hydroxylated m-HfO2(-111) with terminal and bridging OH coverages of 2.3 and 2.3 nm⁻², Fe atom (in C4FeO4; bonded to 4 C, and to O of the surface) of the adsorbed product of the step Fe(CO)5 → Fe(CO)4* + CO, adsorbed at a surface density of 0.76 × 10¹⁴ per cm² by PBEsol ΔSCF on r²SCAN+rVV10 geometries (remark: its lab check passed, but had no case like this; its calibration, in a metal, may not carry over; the product may have lower forms; less sure, as electrons probably drifted into a level that the hole pulls down; less sure for a transition metal in a compound) => Fe 2p3/2 core-level binding energy (CLBE, from the surface's pre-adsorption vacuum level, aligned to one measured peak) 714.38 eV